Crystal	Space group	Case	Theory	Remark	Result	experimental value
Zr5SiN8	R-3m	-	r²SCAN+rVV10	-	calculated energy band gap 1.1 eV	-
Cd2BeSSe2	I-4m2	-	SevenNet-l3i5 (machine-learned potential)	-	G_VRH 19.21 GPa; modulus of elasticity (Hill average) 51.63 GPa; elastic stiffness constant C11 82.92 GPa; elastic stiffness constant C12 28.13 GPa; elastic stiffness constant C13 48.61 GPa; elastic stiffness constant C33 86.03 GPa	-
zinc-blende MgS	-	-	revPBE	-	G_VRH 20.07 GPa; modulus of elasticity (Hill average) 53.38 GPa; elastic stiffness constant C11 67.19 GPa; elastic stiffness constant C12 44.93 GPa; elastic stiffness constant C44 29.76 GPa	-
HfNbAlC	P-3m1	+3% uniaxial strain along [0001]	r2SCAN	-	average lateral strain -0.651 %	-
SiO2	P6222	+2% uniaxial strain along [0001]	PBEsol	-	effective mass of electrons 0.52 m_e	SiO2 (amorphous): electron mass 0.5 m_e (film, tunnelling effective mass, thermally grown thin oxide, Fowler-Nordheim tunnelling)
ordered Hf0.4Zr0.2Ti0.4S2	-	free-standing 2D crystal, -1% uniaxial strain in its plane, at right angles to a shortest lattice vector	PBEsol	doubtful	effective mass of electrons 0.44 m_e	-
Ca6N2SbAs	Fm-3m	-2.4% biaxial strain in the (110) plane	PET-OMat-S (machine-learned potential)	-	elastic strain energy 12.09 meV/atom; direction-averaged in-plane stress σip (positive for tension) -3.745 GPa	-
ZrSnO4	Cmmm	-	SevenNet-l3i5 (machine-learned potential)	without LO-TO splitting	highest-frequency Γ mode without LO–TO splitting 727 cm^-1	-